DFT results

amorphous phase of In-Ga-Zn-O with 2:3:1 cation stoichiometry, O vacancy (charge +1; the missing O was bonded to 2 In and 2 Ga; nearest metals Ga at 1.9 Å, In at 2.0 Å, In at 2.6 Å, Ga at 2.7 Å and Zn at 3.0 Å) | HSE06 on r²SCAN geometries (remark: not checked against measurements; a learned potential made the glass; this form is never the stable one in HSE06) | overall ESR hyperfine broadening from In, Ga and H nuclei (standard deviation σ) 155.5 mT | square root of the second central moment of the full EPR spectrum due to In, Ga and H hyperfine interactions without the nucleus contributing most 45.3 mT | spin-density participation ratio normalised to a cell of about 170 atoms 0.045
amorphous In-Zn-O with In:Zn = 1:3, O vacancy (charge +1; the missing O was bonded to 1 In and 3 Zn; nearest metals Zn at 1.9 Å, Zn at 2.0 Å, Zn at 2.4 Å, In at 2.6 Å and Zn at 3.1 Å) | r2SCAN (remark: not checked against measurements; a learned potential made the glass; it may ionize in a larger cell; this form is never the stable one in HSE06) | overall ESR hyperfine broadening from In, Ga and H nuclei (standard deviation σ) 25.6 mT | square root of the second central moment of the full EPR spectrum due to In, Ga and H hyperfine interactions without the nucleus contributing most 21.2 mT | spin-density participation ratio normalised to a cell of about 150 atoms 0.142
amorphous In-Ga-O with In:Ga = 1:5, O vacancy (charge +1; the missing O was bonded to 1 In and 2 Ga; nearest metals In at 2.0 Å, Ga at 2.0 Å, Ga at 3.1 Å, Ga at 3.1 Å and Ga at 3.5 Å) | LAK on r²SCAN geometries (remark: not checked against measurements; a learned potential made the glass; this form is never the stable one in HSE06) | overall ESR hyperfine broadening from In, Ga and H nuclei (standard deviation σ) 299.0 mT | square root of the second central moment of the full EPR spectrum due to In, Ga and H hyperfine interactions without the nucleus contributing most 41.2 mT | spin-density participation ratio normalised to a cell of about 180 atoms 0.045
amorphous phase of In-Ga-Zn-O with 3:1:1 cation stoichiometry, O vacancy (charge +1; the missing O was bonded to 3 In; nearest metals In at 2.0 Å, In at 2.1 Å, In at 2.3 Å, In at 3.3 Å and Ga at 3.6 Å) | LAK on r²SCAN geometries (remark: not checked against measurements; a learned potential made the glass; it may ionize in a larger cell; this form is never the stable one in HSE06) | overall ESR hyperfine broadening from In, Ga and H nuclei (standard deviation σ) 173.6 mT | square root of the second central moment of the full EPR spectrum due to In, Ga and H hyperfine interactions without the nucleus contributing most 117.4 mT | spin-density participation ratio normalised to a cell of about 170 atoms 0.118
amorphous In2O3 (a-In2O3), O vacancy holding one H (charge 0; as H on metal; the missing O was bonded to 3 In; nearest metals In at 1.6 Å, In at 2.1 Å, In at 2.4 Å, In at 3.1 Å and In at 3.8 Å) | r2SCAN (remark: not checked against measurements; a learned potential made the glass; this form is never the stable one in HSE06) | overall ESR hyperfine broadening from In, Ga and H nuclei (standard deviation σ) 210.9 mT | square root of the second central moment of the full EPR spectrum due to In, Ga and H hyperfine interactions without the nucleus contributing most 132.0 mT | spin-density participation ratio normalised to a cell of about 180 atoms 0.063
low-density non-crystalline InGaZnO4 (mass density 5.53 g/cm³), O vacancy (charge +1; the missing O was bonded to 2 In and 1 Ga; nearest metals In at 2.0 Å, In at 2.2 Å, Ga at 2.8 Å, Zn at 3.8 Å and Zn at 4.0 Å) | r2SCAN (remark: not checked against measurements; a learned potential made the glass; this form is never the stable one in HSE06) | overall ESR hyperfine broadening from In, Ga and H nuclei (standard deviation σ) 372.8 mT | square root of the second central moment of the full EPR spectrum due to In, Ga and H hyperfine interactions without the nucleus contributing most 67.2 mT | spin-density participation ratio normalised to a cell of about 170 atoms 0.042
amorphous phase of In-Ga-Zn-O with 1:2:1 cation stoichiometry, O vacancy (charge +1; the missing O was bonded to 1 In, 1 Ga and 1 Zn; nearest metals In at 1.9 Å, Zn at 2.0 Å, Ga at 2.7 Å, Zn at 3.4 Å and Ga at 3.5 Å) | r2SCAN (remark: not checked against measurements; a learned potential made the glass; it may ionize in a larger cell; this form is never the stable one in HSE06) | overall ESR hyperfine broadening from In, Ga and H nuclei (standard deviation σ) 382.4 mT | square root of the second central moment of the full EPR spectrum due to In, Ga and H hyperfine interactions without the nucleus contributing most 17.3 mT | spin-density participation ratio normalised to a cell of about 170 atoms 0.048
amorphous In-Zn-O with In:Zn = 5:1, O vacancy (charge +1; the missing O was bonded to 3 In; nearest metals In at 2.0 Å, In at 2.0 Å, In at 2.3 Å, Zn at 3.4 Å and Zn at 3.5 Å) | HSE06 on r²SCAN geometries (remark: not checked against measurements; a learned potential made the glass; it may ionize in a larger cell; this form is never the stable one in HSE06) | overall ESR hyperfine broadening from In, Ga and H nuclei (standard deviation σ) 320.3 mT | square root of the second central moment of the full EPR spectrum due to In, Ga and H hyperfine interactions without the nucleus contributing most 59.8 mT | spin-density participation ratio normalised to a cell of about 170 atoms 0.055
amorphous In-Ga oxide (In:Ga = 3:1), O vacancy (charge +1; the missing O was bonded to 2 In and 2 Ga; nearest metals Ga at 1.8 Å, Ga at 2.2 Å, In at 2.5 Å, In at 2.6 Å and In at 3.6 Å) | r2SCAN (remark: not checked against measurements; a learned potential made the glass; it may ionize in a larger cell; this form is never the stable one in HSE06) | overall ESR hyperfine broadening from In, Ga and H nuclei (standard deviation σ) 95.9 mT | square root of the second central moment of the full EPR spectrum due to In, Ga and H hyperfine interactions without the nucleus contributing most 33.4 mT | spin-density participation ratio normalised to a cell of about 180 atoms 0.035
amorphous phase of In-Ga-Zn-O with 4:1:1 cation stoichiometry, O vacancy holding one H (charge 0; as H on metal; the missing O was bonded to 1 In and 2 Ga; nearest metals In at 1.9 Å, Zn at 2.0 Å, In at 2.4 Å, In at 2.5 Å and Ga at 3.4 Å) | HSE06 on r²SCAN geometries (remark: not checked against measurements; a learned potential made the glass; the structure isn't a minimum in HSE06; this form is never the stable one in HSE06) | overall ESR hyperfine broadening from In, Ga and H nuclei (standard deviation σ) 380.3 mT | square root of the second central moment of the full EPR spectrum due to In, Ga and H hyperfine interactions without the nucleus contributing most 5.9 mT | spin-density participation ratio normalised to a cell of about 170 atoms 0.036
amorphous phase of In-Ga-Zn-O with 3:2:1 cation stoichiometry, O vacancy holding one H (charge 0; as H on metal; the missing O was bonded to 1 In, 1 Ga and 1 Zn; nearest metals Zn at 1.9 Å, Ga at 1.9 Å, In at 2.2 Å, Ga at 3.3 Å and Ga at 3.8 Å) | r2SCAN (remark: not checked against measurements; a learned potential made the glass; this form is never the stable one in HSE06) | overall ESR hyperfine broadening from In, Ga and H nuclei (standard deviation σ) 293.9 mT | square root of the second central moment of the full EPR spectrum due to In, Ga and H hyperfine interactions without the nucleus contributing most 192.0 mT | spin-density participation ratio normalised to a cell of about 170 atoms 0.053
amorphous In-Ga-Zn oxide (In:Ga:Zn = 1:1:2), O vacancy (charge +1; the missing O was bonded to 2 In and 1 Ga; nearest metals Ga at 1.8 Å, In at 2.2 Å, In at 2.2 Å, Ga at 3.3 Å and Ga at 3.5 Å) | r2SCAN (remark: not checked against measurements; a learned potential made the glass; it may ionize in a larger cell; this form is never the stable one in HSE06) | overall ESR hyperfine broadening from In, Ga and H nuclei (standard deviation σ) 107.7 mT | square root of the second central moment of the full EPR spectrum due to In, Ga and H hyperfine interactions without the nucleus contributing most 57.5 mT | spin-density participation ratio normalised to a cell of about 160 atoms 0.091
amorphous In-Ga-Zn oxide (In:Ga:Zn = 2:1:1), O vacancy (charge +1; the missing O was bonded to 2 In and 2 Zn; nearest metals Zn at 1.8 Å, Zn at 1.9 Å, In at 2.0 Å, In at 2.4 Å and Ga at 3.7 Å) | LAK on r²SCAN geometries (remark: not checked against measurements; a learned potential made the glass; it may ionize in a larger cell; this form is never the stable one in HSE06) | overall ESR hyperfine broadening from In, Ga and H nuclei (standard deviation σ) 190.6 mT | square root of the second central moment of the full EPR spectrum due to In, Ga and H hyperfine interactions without the nucleus contributing most 38.9 mT | spin-density participation ratio normalised to a cell of about 170 atoms 0.086
amorphous Ga-Zn-O with Ga:Zn = 5:1, O vacancy holding one H (charge 0; as H on metal; the missing O was bonded to 3 Ga; nearest metals Ga at 1.6 Å, Ga at 1.8 Å, Ga at 2.0 Å, Ga at 3.5 Å and Ga at 3.5 Å) | LAK on r²SCAN geometries (remark: not checked against measurements; a learned potential made the glass; the structure isn't a minimum in HSE06; this form is never the stable one in HSE06) | overall ESR hyperfine broadening from In, Ga and H nuclei (standard deviation σ) 63.3 mT | square root of the second central moment of the full EPR spectrum due to In, Ga and H hyperfine interactions without the nucleus contributing most 18.0 mT | spin-density participation ratio normalised to a cell of about 170 atoms 0.043
amorphous In-Ga-Zn oxide (In:Ga:Zn = 1:4:1), O vacancy (charge +1; the missing O was bonded to 3 Ga; nearest metals Ga at 1.8 Å, Ga at 2.4 Å, Ga at 2.8 Å, Ga at 2.9 Å and Ga at 3.1 Å) | HSE06 on r²SCAN geometries (remark: not checked against measurements; a learned potential made the glass; this form is never the stable one in HSE06) | overall ESR hyperfine broadening from In, Ga and H nuclei (standard deviation σ) 124.4 mT | square root of the second central moment of the full EPR spectrum due to In, Ga and H hyperfine interactions without the nucleus contributing most 7.8 mT | spin-density participation ratio normalised to a cell of about 170 atoms 0.020
amorphous Ga-Zn-O with Ga:Zn = 2:1, O vacancy holding one H (charge 0; as H on metal; the missing O was bonded to 2 Ga and 2 Zn; nearest metals Zn at 1.7 Å, Ga at 2.1 Å, Zn at 2.4 Å, Ga at 2.5 Å and Ga at 3.5 Å) | LAK on r²SCAN geometries (remark: not checked against measurements; a learned potential made the glass; this form is never the stable one in HSE06) | overall ESR hyperfine broadening from In, Ga and H nuclei (standard deviation σ) 73.3 mT | square root of the second central moment of the full EPR spectrum due to In, Ga and H hyperfine interactions without the nucleus contributing most 33.6 mT | spin-density participation ratio normalised to a cell of about 170 atoms 0.046